Simulation summary

Calculations on the reaction Sn* + 4 F* + 4 Al(CH3)3(g) → Sn vacancy + Sn(CH3)4(g) + 4 AlF(CH3)2(g) at a top Sn atom (originally bonded to 6 F) on (001)-oriented SnF$_{4}$ surface (1.65 nm² cell) with HSE06-D3(BJ)//r2SCAN+rVV10 (remark: r2SCAN+rVV10 missed its lab check on which materials etch) yield an overall reaction energy per atom removed of -1.40 eV.
With r2SCAN+rVV10, we obtain for the reaction Al* + 3 F* + 2 PMe3(g) → Al vacancy + AlF3(PMe3)2(g) at a top Al atom (originally bonded to 3 F and 3 O) on fluorinated α-Al$_{2}$O$_{3}$(0001) with 10.2 F/nm² (in a rebuilt form of the surface, 1.37 nm² cell) (remark: not checked against measurements; the starting site has a lower form; the surface has many rebuilt forms, and lower ones may exist) an overall reaction energy per atom removed of 2.40 eV.
With RPBE//r2SCAN+rVV10, we obtain for the reaction Zr* + 4 F* + 2 Hhfac(g) → Zr vacancy + ZrF2(hfac)2(g) + 2 HF(g) at a top Zr atom (originally bonded to 6 F) on (100) surface of β-ZrF$_{4}$ (1.54 nm² cell) (remark: r2SCAN+rVV10 missed its lab check on which materials etch) an overall reaction energy per atom removed of 1.07 eV.
Calculations on the reaction Sc* + 3 F* + 3 Al(CH3)3(g) → Sc vacancy + Sc(CH3)3(g) + 3 AlF(CH3)2(g) at a top Sc atom (originally bonded to 5 F) on ScF3(100) at its fivefold site (1.62 nm² cell) with RPBE//r2SCAN+rVV10 (remark: r2SCAN+rVV10 missed its lab check on which materials etch; the vacancy's form may be peculiar to r2SCAN+rVV10) yield an overall reaction energy per atom removed of 6.37 eV.
Calculations on the reaction Mg* + 2 F* + 2 H2(g) → Mg vacancy + MgH2(g) + 2 HF(g) at a top Mg atom (originally bonded to 5 F) on (110)-oriented MgF$_{2}$ surface (1.58 nm² cell) with ωB97M-V//r2SCAN+rVV10 (remark: r2SCAN+rVV10 missed its lab check on which materials etch) yield an overall reaction energy per atom removed of 9.22 eV.
With r2SCAN+rVV10, we obtain for the reaction Hf* + 4 F* + Si(CH3)3(OCH3)(g) → Hf vacancy + HfF3(OCH3)(g) + SiF(CH3)3(g) at a top Hf atom (originally bonded to 6 F) on (100)-oriented HfF$_{4}$ surface (1.52 nm² cell) (remark: this method missed its lab check on which materials etch) an overall reaction energy per atom removed of 3.46 eV.
Calculations on the reaction Zn* + 2 Hdmae(g) → Zn vacancy holding 2 H + Zn(dmae)2(g) (dmae = 2-dimethylaminoethoxide) at a top Zn atom (originally bonded to 3 O) on bare wurtzite ZnO(10-10) (1.34 nm² cell) with ωB97M-V//r2SCAN+rVV10 (remark: r2SCAN+rVV10 missed its lab check on which materials etch) yield an overall reaction energy per atom removed of -0.23 eV.
With r2SCAN+rVV10, we obtain for the reaction Ga* + 3 CH3COOH(g) → Ga vacancy holding 3 H + Ga(CH3COO)3(g) at a top Ga atom (originally bonded to 3 O) on bare β-Ga2O3(010) (1.37 nm² cell) (remark: this method missed its lab check on which materials etch; the surface is metastable, as it has a lower form) an overall reaction energy per atom removed of -3.66 eV.
Calculations on the reaction Zr* + 4 F* + CH4(g) → Zr vacancy + ZrF3(CH3)(g) + HF(g) at a top Zr atom (originally bonded to 6 F) on (100) surface of β-ZrF$_{4}$ (1.54 nm² cell) with HSE06-D3(BJ)//r2SCAN+rVV10 (remark: r2SCAN+rVV10 missed its lab check on which materials etch) yield an overall reaction energy per atom removed of 5.36 eV.
Calculations on the reaction Hf* + 4 F* + 3 CH4(g) → Hf vacancy + HfF(CH3)3(g) + 3 HF(g) at a top Hf atom (originally bonded to 5 F and 1 O) on amorphous HfO$_{2}$ with 6.7×10¹⁴ F atoms/cm² (1.19 nm² cell) with ωB97M-V//r2SCAN+rVV10 (remark: r2SCAN+rVV10 missed its lab check on which materials etch; one patch of a glass that a learned potential made; the surface is metastable, as it has a lower form) yield an overall reaction energy per atom removed of 11.51 eV.
With ωB97M-V//r2SCAN+rVV10, we obtain for the reaction Al* + 3 F* + 3 H(Me2amd)(g) → Al vacancy + Al(Me2amd)3(g) + 3 HF(g) (Me2amd = N,N'-dimethylacetamidinate) at a top Al atom (originally bonded to 5 F) on AlF$_{3}$ in the amorphous phase (1.39 nm² cell) (remark: r2SCAN+rVV10 missed its lab check on which materials etch; one site of one small amorphous model) an overall reaction energy per atom removed of 5.14 eV.
Calculations on the reaction In* + 3 F* + 3 Hacac(g) → In vacancy + In(acac)3(g) + 3 HF(g) at a top In atom (originally bonded to 3 O and 3 F) on fluorinated (111) surface of cubic bixbyite In$_{2}$O$_{3}$, 3.4 F atoms/nm² (1.78 nm² cell) with RPBE//r2SCAN+rVV10 (remark: r2SCAN+rVV10 missed its lab check on which materials etch) yield an overall reaction energy per atom removed of 3.23 eV.
Calculations on the reaction La* + 3 F* + CO(g) → La vacancy + LaF3(CO)(g) at a top La atom (originally bonded to 9 F) on (0001)-oriented LaF$_{3}$ surface (1.33 nm² cell) with ωB97M-V//r2SCAN+rVV10 (remark: not checked against measurements) yield an overall reaction energy per atom removed of 6.18 eV.
With HSE06-D3(BJ)//r2SCAN+rVV10, we obtain for the etch reaction BaF2(s) + 2 PEt3(g) → BaF2(PEt3)2(g) of BaF$_{2}$ bulk phase (Fm-3m) (remark: only r2SCAN+rVV10 has a lab check's verdict) an overall reaction energy per atom removed of 2.64 eV.
Calculations on the etch reaction LiF(s) + CH3OH(g) → Li(OCH3)(g) + HF(g) of LiF bulk phase (Fm-3m) with ωB97M-V//r2SCAN+rVV10 (remark: only r2SCAN+rVV10 has a lab check's verdict) yield an overall reaction energy per atom removed of 3.66 eV.
Calculations on the reaction Y* + 3 F* + 3 HCl(g) → Y vacancy + YCl3(g) + 3 HF(g) at a top Y atom (originally bonded to 8 F) on (010)-oriented YF$_{3}$ surface (1.66 nm² cell) with rev-vdW-DF2//r2SCAN+rVV10 (remark: r2SCAN+rVV10 missed its lab check on which materials etch) yield an overall reaction energy per atom removed of 5.90 eV.
Calculations on the etch reaction GaF3(s) + 2 H(Me2amd)(g) → GaF(Me2amd)2(g) + 2 HF(g) (Me2amd = N,N'-dimethylacetamidinate) of bulk GaF3 (R-3c) with ωB97M-V//r2SCAN+rVV10 (remark: only r2SCAN+rVV10 has a lab check's verdict) yield an overall reaction energy per atom removed of 2.30 eV.
With ωB97M-V//r2SCAN+rVV10, we obtain for the etch reaction CoCl2(s) + H(Me2amd)(g) → CoCl(Me2amd)(g) + HCl(g) (Me2amd = N,N'-dimethylacetamidinate) of CoCl$_{2}$ bulk phase (R-3m) (remark: only r2SCAN+rVV10 has a lab check's verdict) an overall reaction energy per atom removed of 2.50 eV.
Calculations on the etch reaction NiCl2(s) + Hhfac(g) → NiCl(hfac)(g) + HCl(g) of NiCl$_{2}$ bulk phase (R-3m) with HSE06-D3(BJ)//r2SCAN+rVV10 (remark: only r2SCAN+rVV10 has a lab check's verdict) yield an overall reaction energy per atom removed of 2.33 eV.
Calculations on the reaction Co* + 2 CH3COOH(g) → Co(CH3COO)2(g) + H2(g) at the added Co atom (originally bonded to 3 Co) on Co(0001) carrying one adatom (1.31 nm² cell) with rev-vdW-DF2//r2SCAN+rVV10 (remark: not checked against measurements; another spin state is close in energy) yield an overall reaction energy per atom removed of 0.84 eV.
Calculations on the reaction Cu* + 2 HCl(g) + PMe3(g) → CuCl2(PMe3)(g) + H2(g) at the added Cu atom (originally bonded to 3 Cu) on Cu(111) with an adatom (1.37 nm² cell) with r2SCAN+rVV10 (remark: not checked against measurements) yield an overall reaction energy per atom removed of -1.42 eV.
With r2SCAN+rVV10, we obtain for the reaction Zn* + 2 F* + HCl(g) → ZnFCl(g) + HF(g) at the added Zn atom (originally bonded to 5 F) on ZnF$_{2}$ (110) with one ZnF$_{2}$ unit added (1.65 nm² cell) (remark: this method missed its lab check on which materials etch) an overall reaction energy per atom removed of 1.89 eV.
With rev-vdW-DF2//r2SCAN+rVV10, we obtain for the reaction Y* + 3 F* + Sn(acac)2(g) → Y vacancy + YF2(acac)(g) + SnF(acac)(g) at a top Y atom (originally bonded to 3 O and 3 F) on fluorinated (111) surface of cubic bixbyite Y$_{2}$O$_{3}$, 3.1 F atoms/nm² (1.94 nm² cell) (remark: r2SCAN+rVV10 missed its lab check on which materials etch) an overall reaction energy per atom removed of 6.86 eV.
Calculations on the reaction Al* + 3 F* + 3 SiBr4(g) → Al vacancy + AlBr3(g) + 3 SiFBr3(g) at a top Al atom (originally bonded to 4 F and 2 O) on AlOF in the amorphous phase (in a rebuilt form of the surface, 1.39 nm² cell) with HSE06-D3(BJ)//r2SCAN+rVV10 (remark: r2SCAN+rVV10 missed its lab check on which materials etch; one site of one small amorphous model) yield an overall reaction energy per atom removed of 4.45 eV.